{"compound": "YCu2Zn5", "space_group": "Immm", "method": "DFT-r2SCAN", "principal component of the electric field gradient at the yttrium site [×10²¹ V/m²]": 6.79, "ηQ(Y)": 0.74, "principal component of the electric field gradient at the copper site [×10²¹ V/m²]": -1.93, "ηQ(Cu)": 0.98, "modulus of the copper nuclear quadrupole coupling e²Qq/h [MHz]": 10.3, "highest-frequency Cu NQR line [MHz]": 5.89}
{"compound": "NbPt6Zn", "space_group": "P4/mmm", "method": "DFT-r2SCAN", "bulk modulus [GPa]": 250}
{"compound": "ErAgSn", "space_group": "P63mc", "method": "DFT-r2SCAN", "Er 5d electron count per atom (filled states)": 2.1, "band center ε_5d − EF of occupied Er states [eV]": -2.67, "Ag 4d electron count per atom (filled states)": 9.7, "band center ε_4d − EF of occupied Ag states [eV]": -5.69, "Sn 5s electron count per atom (filled states)": 1.4, "band center ε_5s − EF of occupied Sn states [eV]": -8.08}
{"compound": "SrRh3Al2", "space_group": "P6/mmm", "method": "DFT-r2SCAN", "principal component of the electric field gradient at the aluminum site [×10²¹ V/m²]": -2.77, "ηQ(Al)": 0.00, "modulus of the aluminum nuclear quadrupole coupling e²Qq/h [MHz]": 9.83, "highest-frequency Al NQR line [MHz]": 2.95}
{"compound": "Y2Cu7Al", "space_group": "P-4m2", "method": "DFT-r2SCAN", "remark": "metallic, and in good metals electrons carry most of the heat", "ratio of bulk modulus to shear modulus": 3.69, "longitudinal elastic wave velocity (vl) [km s⁻¹]": 4.64, "S-wave velocity VS [km s⁻¹]": 2.07, "mean sound velocity vm [km s⁻¹]": 2.34, "characteristic Debye temperature Θ [K]": 276, "κL,min [W/(m·K)]": 0.77}
{"compound": "BaBAsS4", "space_group": "Pnma", "method": "r²SCAN+rVV10", "avg. Bader charge (Ba) [e]": 1.54, "avg. Bader charge (B) [e]": 1.80, "avg. Bader charge (As) [e]": 0.89, "avg. Bader charge (S) [e]": -1.06}
{"compound": "ZrIrZn2", "space_group": "Pmmn", "method": "DFT-r2SCAN", "Zr 4d projected DOS at the Fermi level (states/eV per Zr atom)": 0.69, "Ir 5d projected DOS at the Fermi level (states/eV per Ir atom)": 0.34, "Zn 3d projected DOS at the Fermi level (states/eV per Zn atom)": 0.010}
{"compound": "C5H11Cl2O3V", "space_group": "P-1", "method": "r²SCAN+rVV10", "avg. Bader charge (V) [e]": 2.15, "avg. Bader charge (H) [e]": 0.05, "avg. Bader charge (C) [e]": 0.27, "avg. Bader charge (O) [e]": -0.95, "avg. Bader charge (Cl) [e]": -0.57}
{"compound": "Bi3InSe6", "space_group": "Cmc21", "method": "r²SCAN+rVV10", "principal component of the electric field gradient at the indium site [×10²¹ V/m²]": -7.06, "ηQ(In)": 0.11, "modulus of the indium nuclear quadrupole coupling e²Qq/h [MHz]": 132, "highest-frequency In NQR line [MHz]": 21.9}
{"compound": "Ca3Cu4", "space_group": "Cmcm", "method": "DFT-r2SCAN", "elastic modulus c11 [GPa]": 84.1, "elastic modulus c12 [GPa]": 36.7, "elastic modulus c13 [GPa]": 44.2, "elastic modulus c22 [GPa]": 69.6, "elastic modulus c23 [GPa]": 37.3, "elastic modulus c33 [GPa]": 74.3}
{"compound": "Sc2FeRuRh4B2", "space_group": "P4/mbm", "method": "DFT-r2SCAN", "Sc 3d projected DOS at the Fermi level (states/eV per Sc atom)": 0.25, "Fe 3d projected DOS at the Fermi level (states/eV per Fe atom)": 0.11, "Ru 4d projected DOS at the Fermi level (states/eV per Ru atom)": 0.21, "Rh 4d projected DOS at the Fermi level (states/eV per Rh atom)": 0.19, "B 2p projected DOS at the Fermi level (states/eV per B atom)": 0.12}
{"compound": "LiTl(CO3)2", "space_group": "R-3", "method": "DFT-HSE06", "calculated lowest direct bandgap [eV]": 4.37, "calculated fundamental gap including spin–orbit effects [eV]": 3.45, "calculated min. direct gap (incl. SOC) [eV]": 4.38}